Simulation summary

Sb$_{4}$S$_{3}$Te$_{2}$Se (space group Pm)
functional: r²SCAN
remark: doubtful: it includes the strain energy of another functional's geometry
E$_{mix}$ (ref. Sb$_{4}$S$_{3}$Se$_{3}$ and Sb$_{4}$S$_{3}$Te$_{3}$, both P21/m): 4.386 meV per atom